Relaxed structures from a DFT study of these cases:
- a 2-atom Ti cluster on bare rutile TiO2(110)
- a single Ti adatom on bare rutile TiO2(110)
- a 3-atom Ti cluster on bare rutile TiO2(110)
- a 4-atom Ti cluster on bare rutile TiO2(110)
- a 5-atom Ti cluster on bare rutile TiO2(110)
- a 6-atom Ti cluster on bare rutile TiO2(110)

They can include metastable forms and reference structures, such as a clean host or a free molecule. Learned potentials proposed many of the starting structures, and made any amorphous part.

A slab (H12O78Ti42, net moment 2.3 μB), relaxed in PBEsol with the first 54 atoms held:
132
Lattice="10.9719 0 0 3.3121 10.4601 0 0 0 28.6" pbc="T T F"
H 0.693 0.504 2
H 3.074 2.247 2
H 5.455 3.991 2
H 7.836 5.734 2
H 10.216 7.477 2
H 12.597 9.221 2
H 6.2 1.511 2.433
O 2.484 1.582 2.391
O 4.865 3.325 2.391
H 8.581 3.255 2.433
H 10.962 4.998 2.433
O 7.245 5.068 2.391
H 2.371 6.741 2.433
O 9.626 6.812 2.391
H 4.751 8.485 2.433
O 12.007 8.555 2.391
H 7.132 10.228 2.433
O 3.415 10.298 2.391
O 6.676 0.872 3.001
O 9.057 2.615 3.001
O 11.438 4.358 3.001
O 2.846 6.102 3.001
O 5.227 7.845 3.001
O 7.608 9.588 3.001
Ti 0 0 4.27
Ti 5.486 0 4.27
O 9.032 0.152 4.27
O 4.321 1.591 4.27
Ti 2.381 1.743 4.27
Ti 7.867 1.743 4.27
O 11.413 1.895 4.27
O 6.701 3.335 4.27
Ti 4.761 3.487 4.27
Ti 10.247 3.487 4.27
O 2.821 3.639 4.27
O 9.082 5.078 4.27
Ti 1.656 5.23 4.27
Ti 7.142 5.23 4.27
O 5.202 5.382 4.27
O 11.463 6.822 4.27
Ti 4.037 6.973 4.27
Ti 9.523 6.973 4.27
O 7.583 7.125 4.27
O 2.871 8.565 4.27
Ti 6.417 8.717 4.27
Ti 11.903 8.717 4.27
O 9.964 8.869 4.27
O 5.252 10.308 4.27
O 6.676 0.872 5.538
O 9.057 2.615 5.538
O 11.438 4.358 5.538
O 2.846 6.102 5.538
O 5.227 7.845 5.538
O 7.608 9.588 5.538
O 2.411 1.741 6.314
O 4.809 3.492 6.317
O 7.167 5.217 6.342
O 9.499 6.925 6.291
O 11.932 8.713 6.296
O 3.339 10.458 6.316
Ti 3.647 2.651 7.438
Ti 10.64 7.776 7.431
Ti 13.091 9.565 7.437
Ti 6.677 0.841 7.495
Ti 1.231 0.878 7.472
O 11.029 2.446 7.545
Ti 9.083 2.609 7.505
Ti 2.837 6.095 7.509
O 11.882 6.242 7.515
Ti 5.246 7.839 7.501
O 9.555 9.415 7.495
O 8.638 0.696 7.574
O 4.752 1.026 7.559
O 7.135 2.737 7.64
O 2.434 4.198 7.552
Ti 6.057 4.414 7.591
Ti 11.463 4.356 7.552
O 9.521 4.491 7.607
O 4.785 5.946 7.614
O 7.174 7.692 7.591
O 3.29 8.002 7.572
Ti 7.624 9.584 7.559
O 5.679 9.751 7.554
Ti 8.327 6.075 7.668
O 9.591 7.005 8.808
O 11.918 8.711 8.845
O 0.028 0.005 8.868
O 2.404 1.744 8.87
O 4.748 3.458 8.879
O 7.143 5.215 8.891
O 6.638 0.654 9.557
O 9.179 2.558 9.567
O 11.524 4.367 9.603
O 2.691 6.126 9.572
O 5.217 7.939 9.551
O 7.656 9.62 9.595
Ti 7.903 1.56 10.504
Ti 0.066 0.042 10.641
Ti 3.912 7.058 10.564
Ti 12.006 8.78 10.603
Ti 2.451 1.775 10.651
Ti 4.708 3.417 10.674
Ti 10.432 3.458 10.765
Ti 9.454 6.926 10.762
Ti 6.444 8.871 10.759
O 6.751 3.204 10.876
O 9.07 5.015 10.857
O 5.111 5.419 10.895
O 7.518 7.104 10.855
O 9.131 0.178 11.042
Ti 5.531 0.003 11.113
O 4.333 1.559 11.108
O 11.47 1.881 11.068
O 2.827 3.63 11.113
Ti 1.709 5.246 11.112
Ti 7.077 5.157 11.072
O 2.934 8.644 11.056
O 5.263 10.341 11.06
O 11.585 6.982 11.293
O 10.162 8.886 11.312
O 6.714 1.01 12.215
O 11.272 4.552 12.195
O 3.01 6.058 12.244
O 7.733 9.34 12.191
O 5.508 7.775 12.294
O 9.145 2.918 12.367
Ti 7.342 2.769 12.668
Ti 4.883 6.085 12.694
Ti 9.319 4.907 12.795
Ti 7.476 7.381 12.795
Ti 10.428 7.561 12.775
Ti 7.015 5.118 13.902

A slab (H12O78Ti42, net moment 2.3 μB), relaxed in rev-vdW-DF2 with the first 54 atoms held:
132
Lattice="10.9719 0 0 3.3121 10.4601 0 0 0 28.6" pbc="T T F"
H 0.693 0.504 2
H 3.074 2.247 2
H 5.455 3.991 2
H 7.836 5.734 2
H 10.216 7.477 2
H 12.597 9.221 2
H 6.2 1.511 2.433
O 2.484 1.582 2.391
O 4.865 3.325 2.391
H 8.581 3.255 2.433
H 10.962 4.998 2.433
O 7.245 5.068 2.391
H 2.371 6.741 2.433
O 9.626 6.812 2.391
H 4.751 8.485 2.433
O 12.007 8.555 2.391
H 7.132 10.228 2.433
O 3.415 10.298 2.391
O 6.676 0.872 3.001
O 9.057 2.615 3.001
O 11.438 4.358 3.001
O 2.846 6.102 3.001
O 5.227 7.845 3.001
O 7.608 9.588 3.001
Ti 0 0 4.27
Ti 5.486 0 4.27
O 9.032 0.152 4.27
O 4.321 1.591 4.27
Ti 2.381 1.743 4.27
Ti 7.867 1.743 4.27
O 11.413 1.895 4.27
O 6.701 3.335 4.27
Ti 4.761 3.487 4.27
Ti 10.247 3.487 4.27
O 2.821 3.639 4.27
O 9.082 5.078 4.27
Ti 1.656 5.23 4.27
Ti 7.142 5.23 4.27
O 5.202 5.382 4.27
O 11.463 6.822 4.27
Ti 4.037 6.973 4.27
Ti 9.523 6.973 4.27
O 7.583 7.125 4.27
O 2.871 8.565 4.27
Ti 6.417 8.717 4.27
Ti 11.903 8.717 4.27
O 9.964 8.869 4.27
O 5.252 10.308 4.27
O 6.676 0.872 5.538
O 9.057 2.615 5.538
O 11.438 4.358 5.538
O 2.846 6.102 5.538
O 5.227 7.845 5.538
O 7.608 9.588 5.538
O 0.026 0.001 6.328
O 2.406 1.74 6.325
O 4.806 3.494 6.328
O 9.5 6.928 6.307
O 11.93 8.714 6.307
O 7.165 5.219 6.356
Ti 6.678 0.841 7.516
Ti 1.227 0.878 7.499
Ti 3.644 2.648 7.453
Ti 9.079 2.61 7.518
Ti 2.841 6.095 7.531
O 11.882 6.247 7.539
Ti 5.245 7.841 7.515
Ti 10.644 7.775 7.455
O 9.557 9.416 7.519
Ti 13.091 9.566 7.455
O 8.638 0.698 7.592
O 4.748 1.027 7.583
O 11.028 2.447 7.564
O 2.432 4.196 7.575
Ti 6.057 4.415 7.611
Ti 11.461 4.356 7.575
O 9.518 4.496 7.625
O 4.786 5.944 7.631
O 7.176 7.691 7.61
O 3.289 8.004 7.589
Ti 7.625 9.583 7.586
O 5.678 9.752 7.576
O 7.131 2.741 7.658
Ti 8.326 6.075 7.696
O 9.591 7.004 8.849
O 0.023 0.004 8.906
O 2.4 1.743 8.903
O 4.746 3.46 8.909
O 7.143 5.215 8.931
O 11.916 8.714 8.876
O 6.64 0.673 9.597
O 9.173 2.567 9.6
O 11.513 4.371 9.639
O 2.71 6.118 9.608
O 5.221 7.932 9.583
O 7.655 9.612 9.633
Ti 7.903 1.575 10.559
Ti 3.921 7.057 10.617
Ti 12.002 8.783 10.642
Ti 0.059 0.039 10.693
Ti 2.44 1.768 10.693
Ti 4.701 3.415 10.704
Ti 10.428 3.466 10.814
Ti 9.467 6.934 10.809
Ti 6.445 8.866 10.808
O 9.071 5.016 10.926
O 7.521 7.107 10.924
O 6.739 3.204 10.954
O 5.105 5.412 10.972
O 9.12 0.183 11.105
O 4.33 1.556 11.147
O 11.459 1.886 11.124
Ti 7.078 5.161 11.148
O 2.931 8.634 11.117
O 5.264 10.334 11.118
Ti 5.53 0.001 11.172
O 2.821 3.629 11.153
Ti 1.708 5.249 11.169
O 11.577 6.972 11.319
O 10.148 8.881 11.347
O 6.7 0.996 12.301
O 11.278 4.548 12.268
O 2.991 6.054 12.329
O 7.729 9.352 12.267
O 9.134 2.909 12.447
O 5.497 7.773 12.367
Ti 7.329 2.755 12.759
Ti 4.865 6.082 12.784
Ti 9.328 4.916 12.884
Ti 7.484 7.392 12.881
Ti 10.444 7.561 12.851
Ti 7.027 5.133 14.003
